Calculated properties

## freestanding (001)-oriented brookite (Pbca) TiO2 film 2 cation layers thick, indexed on a 9.2 × 5.4 × 5.1 Å cell, bare
HSE06 on r2SCAN+rVV10 geometries results
remark: not checked against measurements; these methods wrongly put other TiO2 phases below rutile
bulk energy difference ΔE (parent crystal minus P42/mnm rutile): -41.7 meV per cation